{"formula": "SrMn(SeO4)2", "sg": "R-3, rhombohedral", "xc": "r²SCAN+U", "rms displacement at 298 K (O, c) [Å]": 0.127, "rms displacement at 298 K (O, perpendicular to c) [Å]": 0.116}
{"formula": "Sr3BiRhO6", "sg": "R-3c, rhombohedral", "xc": "r2SCAN", "rms displacement at 298 K (Sr, c) [Å]": 0.079, "rms displacement at 298 K (Sr, perpendicular to c) [Å]": 0.078, "rms displacement at 298 K (Bi, c) [Å]": 0.067, "rms displacement at 298 K (Bi, perpendicular to c) [Å]": 0.076, "rms displacement at 298 K (Rh, c) [Å]": 0.055, "rms displacement at 298 K (Rh, perpendicular to c) [Å]": 0.059}